Calculations on Mg on Al's site next to Zn on Al's site in alpha-Al2O3 (R-3c) (charge 0, spin 1, about C1 symmetry, nucleus: O with 3 Al at 1.86 to 1.95 Å and 1 Zn at 2.07 Å, 2.55 Å from the atom with the most spin) with DD-PBE0 on HSE06 geometries yield an a_iso(¹⁷O) of -14.1 MHz, an anisotropic part b of the ¹⁷O hyperfine interaction (A∥ = a_iso + 2b) of -10.5 MHz and a local spin population from Voronoi analysis of 0.151 electrons. With DD-PBE0 on HSE06 geometries, we obtain for the Sn–Sn complex (SnHf–SnHf) in monoclinic HfO₂ (P2₁/c) (charge -1, spin 1/2, about C1 symmetry, nucleus: O with 2 Hf at 2.01 to 2.10 Å and 1 Sn at 2.06 Å, 2.06 Å from the atom with the most spin) (remark: this charge is never the stable one) an a_iso(¹⁷O) of -59.1 MHz, an anisotropic part b of the ¹⁷O hyperfine interaction (A∥ = a_iso + 2b) of -9.40 MHz, a nuclear quadrupole coupling constant of ¹⁷O of -2.08 MHz and a local spin population from Voronoi analysis of 0.060 electrons. Calculations on the La–N complex (LaZr–NO) in monoclinic ZrO₂ (P2₁/c) (charge -1, spin 1/2, on the O site with 4 Zr at a mean 2.21 Å, about C1 symmetry, nucleus: O with 3 Zr at 2.05 to 2.13 Å, 2.83 Å from the atom with the most spin) with DD-PBE0 on HSE06 geometries (remark: this charge is never the stable one) yield an a_iso(¹⁷O) of -3.71 MHz, an anisotropic part b of the ¹⁷O hyperfine interaction (A∥ = a_iso + 2b) of -2.50 MHz, a nuclear quadrupole coupling constant of ¹⁷O of -0.58 MHz and a local spin population from Voronoi analysis of 0.013 electrons.